DFT results

formula & system & method & remark & result \\
\hline
dimerized silicon (100)-(2×1) with one Si–H bond per dimer atom & reaction Si-H* + GeBr4 → Si-GeBr3* + HBr (ligand exchange on a hydrogen-ended surface), in-plane supercell area of 1.18 nm² & transition-state theory on rev-vdW-DF2//r²SCAN+rVV10 & not checked against measurements & base-10 logarithm of the forward reaction rate (s⁻¹ per vacant site) for the gaseous reactant at 1 Torr and 100 °C -11.3; base-10 logarithm of the forward reaction rate (s⁻¹ per vacant site) for the gaseous reactant at 1 Torr and 200 °C -8.5; base-10 logarithm of the forward reaction rate (s⁻¹ per vacant site) for the gaseous reactant at 1 Torr and 300 °C -6.7; base-10 logarithm of the forward reaction rate (s⁻¹ per vacant site) for the gaseous reactant at 1 Torr and 400 °C -5.4; log10 of the first-order rate constant in s⁻¹ for barrier crossing from the adsorbed state at 100 °C -4.2; log10 of the first-order rate constant in s⁻¹ for barrier crossing from the adsorbed state at 200 °C -0.5 \\
Ge(111), with one F on each top Ge atom & etch step (*Ge)3GeF + NH3(g) → (*Ge)3Ge(NH2) + HF(g) (NH3 replacing F), 1.25 nm² cell & transition-state theory on ωB97M-V//r²SCAN+rVV10 & r2SCAN+rVV10 missed its lab check on barriers; the products lie above the transition state; the saddle may be that of another motion & log10 of the rate per vacant site in s⁻¹ for barrier crossing from the gas phase, 1 Torr and 250 °C 3.4; log10 of the rate per vacant site in s⁻¹ for barrier crossing from the gas phase, 1 Torr and 600 °C 2.8; common logarithm of the elementary-step rate constant in s⁻¹ at 25 °C, referenced to an intermediate 4.4; common logarithm of the elementary-step rate constant in s⁻¹ at 250 °C, referenced to an intermediate 8.0; common logarithm of the elementary-step rate constant in s⁻¹ at 600 °C, referenced to an intermediate 10.0 \\
β-Si3N4(10-10) with surface group densities of 4.5 nm⁻² for NH2 and 4.5 nm⁻² for NH & etch step (*N)3SiF + HCl(g) → (*N)2SiClF + *NH (HCl breaking the Si-N back bond), simulation cell of 1.32 nm² & transition-state theory on rev-vdW-DF2//r²SCAN+rVV10 & r2SCAN+rVV10 missed its lab check on barriers; a higher saddle may lie on the way & base-10 logarithm of the reaction rate in s⁻¹ per unoccupied site, starting from the gaseous reactant at 1 Torr and 600 °C -3.0 \\
SiO2(101) (α-cristobalite, 4.9 F/nm²) & etch step (*O)2SiF2 + Cl2(g) → (*O)SiClF2 + *OCl (Cl2 breaking the Si-O back bond; once the site has reacted with 1 HF), simulation cell of 1.63 nm² & transition-state theory on HSE06-D3(BJ)//r²SCAN+rVV10 & r2SCAN+rVV10 missed its lab check on barriers; a higher saddle may lie on the way; a lower path may exist & base-10 logarithm of the reaction rate in s⁻¹ per unoccupied site, starting from the gaseous reactant at 1 Torr and 25 °C -44.4; base-10 logarithm of the reaction rate in s⁻¹ per unoccupied site, starting from the gaseous reactant at 1 Torr and 250 °C -24.5; base-10 logarithm of the reaction rate in s⁻¹ per unoccupied site, starting from the gaseous reactant at 1 Torr and 600 °C -13.7; base-10 logarithm of the first-order rate constant in s⁻¹ for reaction of the adsorbed reactant at 25 °C -38.9; base-10 logarithm of the first-order rate constant in s⁻¹ for reaction of the adsorbed reactant at 250 °C -17.4; base-10 logarithm of the first-order rate constant in s⁻¹ for reaction of the adsorbed reactant at 600 °C -6.0 \\